amorphous InGaZnO4 of low density (5.24 g/cm³), nearest metal to an H on metal at an O vacancy holding one H (charge -1; with two electrons trapped on metals) / HSE06 on r2SCAN geometries (remark: such values missed their lab check; a learned potential made the glass; some sites may ionize in a larger cell; some sites include a lasting rearrangement of the glass; most sites are probably less stable than at charge +1) / mean absolute ⁷¹Ga NQCC (C_Q) across 15 sites where that atom is Ga 18.3 MHz / smallest magnitude of the ⁷¹Ga quadrupole coupling constant C_Q over 15 sites where the metal is Ga 9.3 MHz / largest magnitude of the ⁷¹Ga quadrupole coupling constant C_Q over 15 sites where the metal is Ga 32.6 MHz / std. dev. (1σ) of abs(C_Q) for ⁷¹Ga over 15 sites where the atom is Ga 7.1 MHz / size of the quadrupole coupling C_Q of ⁷¹Ga (mean over the 12 sites where it's bonded to 3 O and 1 H) 19.3 MHz / size of the quadrupole coupling C_Q of ⁷¹Ga (mean over the 3 sites where it's bonded to 4 O and 1 H) 14.1 MHz